DFT results

We ran PET-MAD-S 1.6 (machine-learned potential) on fcc Pd (ε_biax = +0.75% in the (001) plane) and found that its strain energy per atom is 0.378 meV per atom and its average in-plane stress (σ_xx + σ_yy)/2 (tensile > 0) is 0.553 GPa.
We ran CHGNet 0.3.0 (machine-learned potential) on α-Zr₂N₂S (ε_biax = -1.5% in the (0001) plane) and found that its strain energy per atom is 4.095 meV per atom and its average in-plane stress (σ_xx + σ_yy)/2 (tensile > 0) is -3.194 GPa.
When Na₂Te (space group No. 225) (-2% [001] uniaxial strain) is calculated with PBE, the strain energy per atom is 1.324 meV per atom and the longitudinal stress in uniaxial tension (+) or compression (−) is -0.540 GPa.
When LaB6 (space group Pm-3m) (-1.6% biaxial strain in the (001) plane) is calculated with PET-OMat-S (machine-learned potential), the strain energy per atom is 7.866 meV per atom and the average in-plane stress (σ_xx + σ_yy)/2 (tensile > 0) is -8.120 GPa.
We ran LDA on zinc-blende GaAs (space group F-43m) (-1.2% uniaxial strain along [110]) and found that its strain energy per atom is 1.262 meV per atom and its longitudinal stress in uniaxial tension (+) or compression (−) is -1.469 GPa.
When Si2GeSn (space group P-4m2) (+2% biaxial strain in the (001) plane, other dimensions held) is calculated with GFN1-xTB (tight binding), the strain energy per atom is 9.609 meV per atom and the average in-plane stress (σ_xx + σ_yy)/2 (tensile > 0) is 2.914 GPa.
We ran MACE-MPA-0 (machine-learned potential) on anti-rutile Ti₂N (ε_biax = +3.6% in the (001) plane) and found that its strain energy per atom is 33.64 meV per atom and its average in-plane stress (σ_xx + σ_yy)/2 (tensile > 0) is 11.31 GPa.
When B₂NP (space group No. 115) (+0.5% [001] uniaxial strain) is calculated with r²SCAN, the strain energy per atom is 0.291 meV per atom and the longitudinal stress in uniaxial tension (+) or compression (−) is 2.398 GPa.
We ran PBEsol on cubic AlAs (+0.8% [001] uniaxial strain) and found that its strain energy per atom is 0.321 meV per atom and its longitudinal stress in uniaxial tension (+) or compression (−) is 0.582 GPa.
When cubic Li₃Sb (-0.5% [111] uniaxial strain) is calculated with revTPSS, the strain energy per atom is 0.554 meV per atom and the longitudinal stress in uniaxial tension (+) or compression (−) is -0.528 GPa.
When B1 PbSe (ε_biax = +2.25% in the (001) plane) is calculated with WC, the strain energy per atom is 11.91 meV per atom and the average in-plane stress (σ_xx + σ_yy)/2 (tensile > 0) is 2.908 GPa.
We ran r²SCAN on tetragonal BaO₂ (space group No. 139) (ε_biax = -2.4% in the (001) plane) and found that its strain energy per atom is 13.42 meV per atom and its average in-plane stress (σ_xx + σ_yy)/2 (tensile > 0) is -5.416 GPa.
When B2NAs (space group P-4m2) (+3% uniaxial strain along [110], other dimensions held) is calculated with revPBE, the strain energy per atom is 9.678 meV per atom and the longitudinal stress in uniaxial tension (+) or compression (−) is 10.55 GPa.
When fcc Au (ε_biax = -1.5% in the (110) plane) is calculated with MACE-MPA-0 (machine-learned potential), the strain energy per atom is 2.642 meV per atom and the average in-plane stress (σ_xx + σ_yy)/2 (tensile > 0) is -1.478 GPa.
We ran PBEsol on Mg₂BaSb₂ (space group No. 164) (ε_biax = -0.8% in the (0001) plane) and found that its strain energy per atom is 1.094 meV per atom and its average in-plane stress (σ_xx + σ_yy)/2 (tensile > 0) is -0.684 GPa.
We ran GFN1-xTB (tight binding) on GaAl2P3 (space group I-4m2) (-0.8% uniaxial strain along [001]) and found that its strain energy per atom is 0.284 meV per atom and its longitudinal stress in uniaxial tension (+) or compression (−) is -0.527 GPa.